First-principles data

RPBE on rescaled PBEsol geometries gives the step along [-12-10] (that of faces tilted towards (0001)) on the (10-11) surface of Ru (space group P63/mmc) (unreconstructed, terrace ending in a close pair of planes, one layer high, from the vicinal (20-23) surface with terraces 10.8 Å wide, lowest-energy edge termination in PBEsol, whose least coordinated atom is Ru with 7 neighbours) (remark: such dipoles came out smaller than the few measured ones) a dipole moment per step-edge period μ_step (positive for a work function decrease) of 0.163 D. RPBE on rescaled PBEsol geometries predicts that the step running along the [001] direction on the (110) facet of RuAl (ruthenium monoaluminide) (space group Pm-3m) (vicinal (430), terrace width = 14.7 Å, step height = 1 layer, unreconstructed, minimum-energy edge termination (PBEsol, midpoint μ), CN_min = 8 (Al), Al excess vs bulk + terraces = 0.5 atoms/period) (remark: such dipoles came out smaller than the few measured ones) has a dipole moment per step-edge period μ_step (positive for a work function decrease) of 0.187 D.